DFT results

HfO2 (Pca21), Sc on Hf's site next to Ti on Hf's site, charge 0, spin 1/2, about C1 symmetry, nucleus: O with 3 Hf at 2.13 to 2.21 Å and 1 Ti at 2.28 Å, 2.61 Å from the atom with the most spin by PBEsol on HSE06 geometries (remark: a lower, rearranged state exists; the electron may be partly the host's own) -> ¹⁷O isotropic hyperfine coupling constant -3.77 MHz, anisotropic part b of the ¹⁷O hyperfine interaction (A∥ = a_iso + 2b) -6.34 MHz, ¹⁷O quadrupole coupling constant -2.35 MHz, Voronoi atomic spin population ρ 0.038 electrons